Computed values

- AgBiC$_{2}$O$_{6}$ (space group R$\bar{3}$): HSE06, on the structure from r2SCAN, of the electrons alone, at long wavelengths birefringence Δn calculated with HSE06 0.289, n (HSE06) 1.878
- LiZnSb (space group F-43m): HSE06, on the structure from r2SCAN+rVV10, of the electrons alone, at long wavelengths birefringence Δn calculated with HSE06 0.000, n (HSE06) 3.402
- B$_{2}$LiO$_{6}$Ta (space group R$\bar{3}$): HSE06, on the structure from r2SCAN, of the electrons alone, at long wavelengths birefringence Δn calculated with HSE06 0.202, n (HSE06) 1.837
- BiC$_{2}$LiO$_{6}$ (space group P2$_{1}$/m): HSE06, on the structure from r2SCAN, of the electrons alone, at long wavelengths birefringence Δn calculated with HSE06 0.278, n (HSE06) 1.859